Computed values

With r²SCAN, we obtain for ScIn5N6 (P31m, no. 157) a hole mass (harmonic mean over directions) of 0.424 m_e, a shear modulus (Hill average) of 53.55 GPa, a Young's modulus (Hill average) of 142.7 GPa, an elastic constant C11 of 220.9 GPa and an elastic constant C12 of 114.4 GPa.
With SevenNet-0 (machine-learned potential), we obtain for AlGaInAs3 (Cm, no. 8) (remark: without LO-TO splitting) a highest zone-center phonon of 302 cm⁻¹.
With PET-OMAD-S (machine-learned potential), we obtain for Sn3CaSr2O9 (P4/mmm, no. 123) (P = 4.5 GPa) a volume of 12.9 Å³ per atom.
With PBE, we obtain for Sr8K2Si3S5 (Fmm2, no. 42) a theoretical band gap of 0.00 eV.
Calculations on AlBN2 (P3m1, no. 156) (under biaxial strain of -1.5% in the (0001) plane) with PBEsol yield a volume of 7.9 Å³ per atom.
Calculations on cesium iodide (Pm-3m, no. 221) (in the CsBr lattice) with LDA (VWN) yield a theoretical band gap of 3.79 eV. Experimentally, unstrained CsI (Pm-3m) has a band gap of 6.37 eV.
Calculations on Ta2NbCN2 (P-6m2, no. 187) with PBEsol yield a density of 12.63 g/cm³, a mean distance to the nearest neighbour of 2.217 Å, a lattice constant a of 2.962 Å, a lattice constant c of 8.564 Å and a mean distance from the Ta site to its 6 nearest neighbours of 2.235 Å.
Calculations on Nb3Mo2CN4 (Amm2) (+1.5% biaxial strain in the (001) plane, other dimensions held) with PBE yield a mean distance to the nearest neighbour of 2.232 Å, a shortest distance from Mo to its first shell of neighbours of 2.211 Å and a longest distance from Mo to its first shell of neighbours of 2.240 Å.